HSE06-D3(BJ)//r2SCAN+rVV10 run on bare α-Al2O3(0001), reaction AlCl3(CO)* + 3 H* (on O) → Al vacancy holding 3 H + AlCl3(CO)(g) at a top Al atom (originally bonded to 3 O), 1.37 nm² cell (remark: not checked against measurements; a state may be metastable) finished: desorption energy of the etch product = 2.91 eV
RPBE//r2SCAN+rVV10 run on fluorinated (-111) facet of m-HfO2 carrying 18.3 F per square nanometre, reaction Hf(CF3COO)* + 3 F* → Hf vacancy + HfF3(CF3COO)(g) at a top Hf atom (originally bonded to already come out onto the surface, 6.3 Å from its site, and has 6 F), on a reconstructed surface, cell area 1.31 nm² (remark: not checked against measurements; the surface has many rebuilt forms, and lower ones may exist; the surface is metastable, as it has a lower form) finished: desorption energy of the etch product = 0.20 eV